{"formula": "MgAl2S2Se2", "sg": "P1", "xc": "mBJ", "remark": "doubtful", "hole mass (harmonic mean over directions) [m_e]": 2.086}
{"formula": "ordered P2Se1.5S1.5", "sg": "P21, no. 4", "xc": "rev-vdW-DF2", "remark": "doubtful: it relaxed to a cell whose proportions differ from the given one's by over 8%", "hole mass (harmonic mean over directions) [m_e]": 1.159, "energy of mixing from P2S3 and P2Se3 in the P21/c structure [meV/atom]": 3.481}
{"formula": "Ta3NbSn2O12", "sg": "P1, no. 1", "xc": "r2SCAN", "hole mass (harmonic mean over directions) [m_e]": 1.114, "energy of mixing from Ta2SnO6 and Nb2SnO6 in the C2/c structure [meV/atom]": 0.047}
{"formula": "KLiCrO4", "sg": "I-4", "xc": "HLE16", "remark": "doubtful", "hole mass (harmonic mean over directions) [m_e]": 8.404}
{"formula": "ordered Mg0.5Zn0.5Se", "sg": "Cmmm, no. 65", "xc": "WC", "hole mass (harmonic mean over directions) [m_e]": 0.583}
{"formula": "ScTlGeBr6", "sg": "P312, no. 149", "xc": "r2SCAN", "hole mass (harmonic mean over directions) [m_e]": 2.414}
{"formula": "Sn2SiN4", "sg": "Imma, no. 74", "xc": "PBEsol", "hole mass (harmonic mean over directions) [m_e]": 0.931, "shear modulus (Hill average) [GPa]": 120.8, "Young's modulus (Hill average) [GPa]": 303.0, "highest zone-centre vibration of the computed cell [cm⁻¹]": 797.6, "energy of mixing from Si3N4 and Sn3N4 in the Fd-3m structure [meV/atom]": 116.9, "Poisson's ratio (Hill average)": 0.254}
{"formula": "SrCaY4O8", "sg": "Amm2, no. 38", "xc": "PBEsol", "remark": "doubtful", "hole mass (harmonic mean over directions) [m_e]": 1.353}
{"formula": "ScInS3", "sg": "P21/m, no. 11", "xc": "r2SCAN+D3(BJ)", "hole mass (harmonic mean over directions) [m_e]": 0.652}
{"formula": "Cs2SnCl4I2", "sg": "I4/mmm, no. 139", "xc": "r2SCAN", "hole mass (harmonic mean over directions) [m_e]": 1.210}
{"formula": "MoW3Os2Te8", "sg": "P1, no. 1", "xc": "HSE06", "hole mass (harmonic mean over directions) [m_e]": 0.470, "energy of mixing from Mo2OsTe4 and W2OsTe4 in the P-1 structure [meV/atom]": -1.913}
{"formula": "RbScGaF7", "sg": "Amm2", "xc": "PBEsol", "remark": "doubtful", "hole mass (harmonic mean over directions) [m_e]": 6.853}